Q: What does r2SCAN meta-GGA give for Ga2Si3O9 (P-1)?
A: The incompressibility is 256 GPa.

Q: What does r2SCAN meta-GGA give for CeZr3C2N2 (P63mc)?
A: The elongation of the Wulff shape is 1.17, the flatness of the Wulff construction is 1, the percentage area of the main crystallographic form in the equilibrium habit is 47 %, the ⟨γ⟩_Wulff is 1.99 J/m², the E_f of a 5 nm nanoparticle is -1.179 eV per atom and the equilibrium morphology sphericity is 0.94.

Q: What does r2SCAN meta-GGA give for MgTlAs (P21/m)?
A: The incompressibility is 36 GPa.

Task: estimate the r2SCAN meta-GGA result for Pd5AgSn2 (Pbam) (slab: large).
Answer: H adsorption energy (r2SCAN) -0.55 eV, S adsorption energy (r2SCAN) -0.77 eV and r²SCAN adsorption energy difference ΔE_H* − ΔE_S* 0.22 eV

Q: What does HSE06+D3 give for GaSn3I3Br2Cl4 (P-3)?
A: The calculated direct gap Eg^dir is 2.81 eV and the ρ_calc is 4.09 g/cm3.

Q: What does r2SCAN+rVV10 give for La2TeS2 (P-3m1)?
A: The volume is 30.1 Å³ per atom.

Q: What does r2SCAN meta-GGA give for CsLuSc2Zr2N6 (P6_3/mmc)?
A: The formation energy from the elements is -1.77 eV per atom.

Q: What does r2SCAN meta-GGA give for LaY3Al4O12 (Pm)?
A: The incompressibility is 203 GPa.